Calculated properties

aqueous-phase scission of the aluminum–oxygen bond in Al(OH)F(H2O)-OAl(OH)2(H2O) (a molecular model for Al2O3) by the HF2⁻ ion, extra explicit waters: 3, etchant: 1 M, path: new group binds to the metal first | ωB97M-V/SMD//B3LYP-D4 (remark: this method missed its lab check; includes the metal's uptake of water; the metal may hold too few waters; forms with a further bridge, which can be much lower, were left out) | Gibbs free energy of the product complex relative to the separated reactants at 25 °C: -80.4 kJ mol⁻¹
single interstitial Au atom in a-W64B20N16, atom relaxed after insertion at the largest voids, unweighted mean over sites | r2SCAN (remark: a learned potential made the glass) | Bader charge of Au at rest: -0.92 e | volume enclosed by the zero-flux surfaces around Au at its equilibrium site: 18.5 Å³ | magnetic moment of Au at rest: 0 μB | shortest interatomic distance from Au after relaxation: 2.44 Å
Sr-substituted polar orthorhombic HfO2 with Sr on 6.25% of cation sites and 3.12% of the O sites vacant to compensate it, epitaxially strained to the (111) plane of the polar phase at 0% biaxial strain, in its own lowest-energy orientation, single Hf30Sr2O62 SQS | LDA (remark: not checked against measurements) | theoretical band gap E_g (counting any defect levels): 3.56 eV
amorphous indium-gallium oxide (3:1 In:Ga), O atom (neighbours Ga at 1.91 Å (which has 4 O), In at 2.25 Å (5 O), In at 2.26 Å (5 O), In at 2.53 Å (6 O); 3.18 Å from the defect) at an O vacancy (charge +2; the missing O was bonded to 2 In and 2 Ga; nearest metals Ga at 2.3 Å, In at 2.3 Å, Ga at 2.4 Å, In at 2.6 Å and Ga at 3.4 Å) | r2SCAN with half a core hole (remark: such values missed their lab check; a learned potential made the glass; includes a lasting rearrangement of the glass) | O K-edge onset energy relative to that of the same atom in the defect-free cell: 0.53 eV | centre-of-gravity shift of the O K-edge absorption spectrum with respect to the same atom in the defect-free cell: -0.18 eV
H atom transfer from adsorbed CH2CH to the Al-terminated NiAl(100) surface, leaving CH2C* | RPBE//rev-vdW-DF2 (remark: not checked against measurements) | reaction energy relative to isolated adsorbed species, without coadsorbate interactions: 0.32 eV
anatase titanium dioxide, fluorine-nitrogen pair (F_O–N_O), charge +1, spin 1/2, about Cs symmetry, nucleus: F with 3 Ti at 2.05 to 2.26 Å, part of the defect, 2.54 Å from the atom with the most spin | PBEsol on HSE06 geometries (remark: this charge is never the stable one; in a test radical the isotropic part was over 25% off the all-electron value) | isotropic part of the fluorine-19 hyperfine coupling: -10.2 MHz | anisotropic ¹⁹F hyperfine constant b (A∥ = a + 2b): -4.62 MHz
water attack on cluster-modeled V2O5 (VO(OH)2-OVO(OH)2) with V-O bond rupture in aqueous solution, 3 extra explicit H2O, pure water, hydrolysis reaction | PBE0-D3(BJ)/SMD//B3LYP-D4 (remark: this method missed its lab check; the metal has fewer neighbors than in many solids, so may react far more easily than its film; the metal may hold too few waters; ωB97M-V's barriers on metals are below measured ones; forms with a further bridge, which can be much lower, were left out) | Gibbs free energy barrier at 25 °C (largest rise from the reactants or any preceding minimum): 56.1 kJ mol⁻¹ | log10 k (Eyring, per bond, k in s⁻¹, 25 °C, pure water): 3.0
rutile GeO2 (P42/mnm), Ir on Ge's site, charge 0, spin 1/2, about D2h symmetry, nucleus: Ge with 6 O at 1.86 to 1.91 Å, 3.46 Å from the atom with the most spin, mean of 4 alike | PBEsol on HSE06 geometries (remark: the isotropic part lacks core polarization) | ⁷³Ge isotropic HF parameter a: 2.46 MHz | ⁷³Ge dipolar hyperfine constant T (A∥ = a_iso + 2T): 0.02 MHz
alpha-aluminum oxide (R-3c, no. 167), zinc-vacancy pair (Zn_Al–V_O), charge +2, spin 1/2, about C1 symmetry, nucleus: O with 4 Al at 1.86 to 1.98 Å, 2.69 Å from the atom with the most spin, mean of 2 alike | HSE06 | principal component of A(¹⁷O) with the smallest absolute value: 1.29 MHz | intermediate-magnitude principal value of the ¹⁷O hyperfine tensor: 1.31 MHz | oxygen-17 hyperfine interaction tensor eigenvalue farthest from zero: -11.1 MHz | core correction A_1c to the ¹⁷O Fermi-contact hyperfine coupling: 3.38 MHz
tantalum (Im-3m, no. 229), iridium interstitial | r2SCAN | Bader charge on Ir: -1.99 e | Ir site moment, m(Ir): 0 μB | relaxation volume ΔV_rel: 24.2 Å³ | shortest iridium-tantalum distance: 2.35 Å
bare (001) surface of C54-TiSi2, N atom (in C9H24N3Ti; bonded to 2 C and Ti, and to Ti of the surface) of reacted Ti(NEtMe)4 (split into C9H24N3Ti (on Si and Ti) and C3H8N (on Ti)), at a coverage of 0.64/nm² | r2SCAN ΔSCF on r2SCAN+rVV10 geometries (remark: not checked against measurements; the thin slab distorts; the surface is metastable, as it has a lower form; other products may be lower) | core-level N 1s binding-energy shift (relative to N bonded to 2 C and Ti in gaseous Ti(NEtMe)4, after adding the adsorbate-free surface's work function): -0.59 eV | initial-state part of the N 1s shift (relative to N bonded to 2 C and Ti in gaseous Ti(NEtMe)4, after adding the adsorbate-free surface's work function): 1.25 eV | final-state (screening) part of the N 1s shift (relative to N bonded to 2 C and Ti in gaseous Ti(NEtMe)4, after adding the adsorbate-free surface's work function): -1.84 eV
amorphous In-Ga-Zn oxide (In:Ga:Zn = 2:1:3), Zn atom (bonded to 4 O at 1.93 to 1.99 Å), defect-free, quenched sample 4 | HSE06 on r2SCAN geometries (remark: such values missed their lab check; a learned potential made the glass) | ⁶⁷Zn NMR quadrupolar coupling parameter C_Q: -10.1 MHz